Simulation summary

Crystal	Symmetry	Case	Method	Remark	Result
hexagonal GaN	-	Zn-Be pair (Zn_Ga–Be_i), most stable geometry for each charge state	DFT (r2SCAN)	not checked against measurements	lowest principal elastic dipole moment at charge +1 and E_F = E_v (positive sign: defect expands the lattice) 6.6 eV; elastic dipole tensor, middle principal component, q = +1, E_F at VBM, positive if the defect expands the lattice 7.5 eV; largest eigenvalue of the defect force-dipole tensor at charge +1, with the Fermi level at the valence band edge (positive when the defect expands the lattice) 10.7 eV
monoclinic HfO2	P21/c, No. 14	Sr-Cu pair (Sr_Hf–Cu_i), most stable geometry for each charge state	DFT (r2SCAN)	not checked against measurements	lowest principal elastic dipole moment at charge -1 and E_F = E_v (positive sign: defect expands the lattice) 13.9 eV; elastic dipole tensor, middle principal component, q = -1, E_F at VBM, positive if the defect expands the lattice 22.5 eV; largest eigenvalue of the defect force-dipole tensor at charge -1, with the Fermi level at the valence band edge (positive when the defect expands the lattice) 33.0 eV
zinc-blende GaP	F-43m	Cd on Ga's site next to interstitial H, in its lowest form at each charge	hybrid DFT (HSE06)	the pair may not be bound; not checked against measurements	lowest principal elastic dipole moment at charge -2 and E_F = E_v (positive sign: defect expands the lattice) 5.4 eV; elastic dipole tensor, middle principal component, q = -2, E_F at VBM, positive if the defect expands the lattice 7.5 eV; largest eigenvalue of the defect force-dipole tensor at charge -2, with the Fermi level at the valence band edge (positive when the defect expands the lattice) 7.6 eV
beta-Ga2O3	C2/m, No. 12	Hf-Li pair (HfGa–LiGa), most stable geometry for each charge state	hybrid DFT (HSE06)	the supercell may bias an open shell's anisotropy; not checked against measurements	lowest principal elastic dipole moment at charge +1 and E_F = E_v (positive sign: defect expands the lattice) 9.3 eV; elastic dipole tensor, middle principal component, q = +1, E_F at VBM, positive if the defect expands the lattice 11.9 eV; largest eigenvalue of the defect force-dipole tensor at charge +1, with the Fermi level at the valence band edge (positive when the defect expands the lattice) 13.2 eV
4H-SiC	P63mc	As on Si's site next to N on C's site, in its lowest form at each charge	DD-r2SCAN	not checked against measurements	lowest eigenvalue of the elastic dipole tensor in charge state 0 (positive for lattice expansion) 0.0 eV; intermediate eigenvalue of the elastic dipole tensor in charge state 0 (positive for lattice expansion) 1.5 eV; maximum eigenvalue of the elastic dipole tensor P_ij for q = 0 (positive = expansive) 22.2 eV
CuAu-I ordered In0.5Ga0.5As	P-4m2, No. 115	C-C pair (CAs–CAs), ordered alloy, lowest-energy configuration for each charge state	hybrid DFT (HSE06)	not checked against measurements	lowest principal elastic dipole moment at charge +2 and E_F = E_v (positive sign: defect expands the lattice) -6.6 eV; elastic dipole tensor, middle principal component, q = +2, E_F at VBM, positive if the defect expands the lattice -2.4 eV; largest eigenvalue of the defect force-dipole tensor at charge +2, with the Fermi level at the valence band edge (positive when the defect expands the lattice) 2.8 eV
ordered Hf0.5Zr0.5O2	Pc, No. 7	N-Sc pair (NO–ScHf), ordered alloy, lowest-energy configuration for each charge state	DFT (r2SCAN)	not checked against measurements	lowest principal elastic dipole moment at charge +2 and E_F = E_v (positive sign: defect expands the lattice) -0.8 eV; elastic dipole tensor, middle principal component, q = +2, E_F at VBM, positive if the defect expands the lattice 5.9 eV; largest eigenvalue of the defect force-dipole tensor at charge +2, with the Fermi level at the valence band edge (positive when the defect expands the lattice) 11.5 eV
cubic In2O3	-	Mg-N pair (MgIn–NO), most stable geometry for each charge state	DD-r2SCAN	the supercell may bias an open shell's anisotropy; not checked against measurements	lowest principal elastic dipole moment at charge +2 and E_F = E_v (positive sign: defect expands the lattice) 1.3 eV; elastic dipole tensor, middle principal component, q = +2, E_F at VBM, positive if the defect expands the lattice 5.2 eV; largest eigenvalue of the defect force-dipole tensor at charge +2, with the Fermi level at the valence band edge (positive when the defect expands the lattice) 7.9 eV
corundum (Al2O3)	-	C-Mg pair (CAl–MgAl), most stable geometry for each charge state	DFT (r2SCAN)	not checked against measurements	lowest eigenvalue of the elastic dipole tensor in charge state 0 (positive for lattice expansion) 4.3 eV; intermediate eigenvalue of the elastic dipole tensor in charge state 0 (positive for lattice expansion) 6.1 eV; maximum eigenvalue of the elastic dipole tensor P_ij for q = 0 (positive = expansive) 14.2 eV
wurtzite AlN	-	Hf-Li pair (HfAl–LiAl), most stable geometry for each charge state	hybrid DFT (HSE06)	not checked against measurements	lowest principal elastic dipole moment at charge -1 and E_F = E_v (positive sign: defect expands the lattice) -1.6 eV; elastic dipole tensor, middle principal component, q = -1, E_F at VBM, positive if the defect expands the lattice 20.6 eV; largest eigenvalue of the defect force-dipole tensor at charge -1, with the Fermi level at the valence band edge (positive when the defect expands the lattice) 22.4 eV
cubic CaF2	-	Na-F pair (Na_Ca–F_i), most stable geometry for each charge state	hybrid DFT (HSE06)	the supercell may bias an open shell's anisotropy; not checked against measurements	lowest principal elastic dipole moment at charge +1 and E_F = E_v (positive sign: defect expands the lattice) 5.8 eV; elastic dipole tensor, middle principal component, q = +1, E_F at VBM, positive if the defect expands the lattice 9.3 eV; largest eigenvalue of the defect force-dipole tensor at charge +1, with the Fermi level at the valence band edge (positive when the defect expands the lattice) 9.7 eV
rutile GeO2	P42/mnm, No. 136	As-As pair (AsGe–AsGe), most stable geometry for each charge state	DFT (r2SCAN)	the pair may not be bound; not checked against measurements	lowest principal elastic dipole moment at charge +2 and E_F = E_v (positive sign: defect expands the lattice) -3.3 eV; elastic dipole tensor, middle principal component, q = +2, E_F at VBM, positive if the defect expands the lattice -0.3 eV; largest eigenvalue of the defect force-dipole tensor at charge +2, with the Fermi level at the valence band edge (positive when the defect expands the lattice) 0.3 eV
cassiterite (SnO2)	-	Ag in an interstitial position (Ag_i), lowest-energy structure on the migration pathway	DFT (r2SCAN)	not checked against measurements	lowest principal elastic dipole moment at charge +1 and E_F = E_v (positive sign: defect expands the lattice) 12.8 eV; elastic dipole tensor, middle principal component, q = +1, E_F at VBM, positive if the defect expands the lattice 17.6 eV; largest eigenvalue of the defect force-dipole tensor at charge +1, with the Fermi level at the valence band edge (positive when the defect expands the lattice) 17.6 eV
cubic diamond (C)	-	S-vacancy pair (SC–VC), most stable geometry for each charge state	DD-r2SCAN	-	lowest principal elastic dipole moment at charge -1 and E_F = E_v (positive sign: defect expands the lattice) -17.4 eV; elastic dipole tensor, middle principal component, q = -1, E_F at VBM, positive if the defect expands the lattice 21.0 eV; largest eigenvalue of the defect force-dipole tensor at charge -1, with the Fermi level at the valence band edge (positive when the defect expands the lattice) 21.0 eV
beta-Si3N4	-	Ge-O pair (GeSi–ON), most stable geometry for each charge state	hybrid DFT (HSE06)	not checked against measurements	lowest principal elastic dipole moment at charge -1 and E_F = E_v (positive sign: defect expands the lattice) 1.3 eV; elastic dipole tensor, middle principal component, q = -1, E_F at VBM, positive if the defect expands the lattice 2.1 eV; largest eigenvalue of the defect force-dipole tensor at charge -1, with the Fermi level at the valence band edge (positive when the defect expands the lattice) 16.3 eV
monoclinic ZrO2	-	Nb-H pair (Nb_Zr–H_i), most stable geometry for each charge state	hybrid DFT (HSE06)	not checked against measurements	lowest eigenvalue of the elastic dipole tensor in charge state 0 (positive for lattice expansion) -5.7 eV; intermediate eigenvalue of the elastic dipole tensor in charge state 0 (positive for lattice expansion) -2.3 eV; maximum eigenvalue of the elastic dipole tensor P_ij for q = 0 (positive = expansive) -0.3 eV
sinoite (Si2N2O)	-	B-B pair (BSi–BSi), most stable geometry for each charge state	DD-r2SCAN	the pair may not be bound; not checked against measurements	lowest principal elastic dipole moment at charge -2 and E_F = E_v (positive sign: defect expands the lattice) -13.6 eV; elastic dipole tensor, middle principal component, q = -2, E_F at VBM, positive if the defect expands the lattice -11.3 eV; largest eigenvalue of the defect force-dipole tensor at charge -2, with the Fermi level at the valence band edge (positive when the defect expands the lattice) -9.5 eV
α-quartz SiO2	P3221, No. 154	C-Hf pair (CSi–HfSi), most stable geometry for each charge state	hybrid DFT (HSE06)	not checked against measurements	lowest eigenvalue of the elastic dipole tensor in charge state 0 (positive for lattice expansion) -7.4 eV; intermediate eigenvalue of the elastic dipole tensor in charge state 0 (positive for lattice expansion) -2.2 eV; maximum eigenvalue of the elastic dipole tensor P_ij for q = 0 (positive = expansive) 5.9 eV
cubic BN	-	C-Mg pair (CB–MgB), most stable geometry for each charge state	DFT (r2SCAN)	not checked against measurements	lowest principal elastic dipole moment at charge +1 and E_F = E_v (positive sign: defect expands the lattice) 17.2 eV; elastic dipole tensor, middle principal component, q = +1, E_F at VBM, positive if the defect expands the lattice 22.1 eV; largest eigenvalue of the defect force-dipole tensor at charge +1, with the Fermi level at the valence band edge (positive when the defect expands the lattice) 24.3 eV
cubic BAs	-	Pd in an interstitial position (Pd_i), lowest-energy structure on the migration pathway	DFT (PBEsol)	not checked against measurements	lowest eigenvalue of the elastic dipole tensor in charge state 0 (positive for lattice expansion) 13.3 eV; intermediate eigenvalue of the elastic dipole tensor in charge state 0 (positive for lattice expansion) 17.8 eV; maximum eigenvalue of the elastic dipole tensor P_ij for q = 0 (positive = expansive) 17.8 eV
cubic Y2O3	Ia-3	Al on Y's site next to Zr on Y's site, in its lowest form at each charge	DFT (r2SCAN)	not checked against measurements	lowest principal elastic dipole moment at charge +1 and E_F = E_v (positive sign: defect expands the lattice) -24.0 eV; elastic dipole tensor, middle principal component, q = +1, E_F at VBM, positive if the defect expands the lattice -11.7 eV; largest eigenvalue of the defect force-dipole tensor at charge +1, with the Fermi level at the valence band edge (positive when the defect expands the lattice) -7.9 eV
cubic Sc2O3	-	Ga-vacancy pair (GaSc–VSc), lowest-energy structure on the migration pathway	DFT (PBEsol)	a rival form or path lies close; not checked against measurements	lowest principal elastic dipole moment at charge -3 and E_F = E_v (positive sign: defect expands the lattice) 4.3 eV; elastic dipole tensor, middle principal component, q = -3, E_F at VBM, positive if the defect expands the lattice 4.8 eV; largest eigenvalue of the defect force-dipole tensor at charge -3, with the Fermi level at the valence band edge (positive when the defect expands the lattice) 10.1 eV
zinc-blende ZnS	F-43m, No. 216	Ti atom occupying a Zn lattice site (TiZn), most stable geometry for each charge state	DD-r2SCAN	not checked against measurements	lowest principal elastic dipole moment at charge +1 and E_F = E_v (positive sign: defect expands the lattice) 4.1 eV; elastic dipole tensor, middle principal component, q = +1, E_F at VBM, positive if the defect expands the lattice 4.1 eV; largest eigenvalue of the defect force-dipole tensor at charge +1, with the Fermi level at the valence band edge (positive when the defect expands the lattice) 5.0 eV
cubic GaAs	-	As-C pair (AsGa–CAs), most stable geometry for each charge state	DD-r2SCAN	-	lowest principal elastic dipole moment at charge -1 and E_F = E_v (positive sign: defect expands the lattice) -8.2 eV; elastic dipole tensor, middle principal component, q = -1, E_F at VBM, positive if the defect expands the lattice -8.2 eV; largest eigenvalue of the defect force-dipole tensor at charge -1, with the Fermi level at the valence band edge (positive when the defect expands the lattice) -5.8 eV
zinc-blende GaSb	F-43m	Ga on Sb's site next to Te on Sb's site, in its lowest form at each charge	hybrid DFT (HSE06)	not checked against measurements	lowest principal elastic dipole moment at charge -1 and E_F = E_v (positive sign: defect expands the lattice) -1.6 eV; elastic dipole tensor, middle principal component, q = -1, E_F at VBM, positive if the defect expands the lattice -1.4 eV; largest eigenvalue of the defect force-dipole tensor at charge -1, with the Fermi level at the valence band edge (positive when the defect expands the lattice) -0.9 eV
diamond cubic Si	Fd-3m, No. 227	vacancy-Li pair (V_Si–Li_i), most stable geometry for each charge state	DFT (r2SCAN)	the spin is unsure	lowest principal elastic dipole moment at charge +1 and E_F = E_v (positive sign: defect expands the lattice) -3.3 eV; elastic dipole tensor, middle principal component, q = +1, E_F at VBM, positive if the defect expands the lattice 6.9 eV; largest eigenvalue of the defect force-dipole tensor at charge +1, with the Fermi level at the valence band edge (positive when the defect expands the lattice) 6.9 eV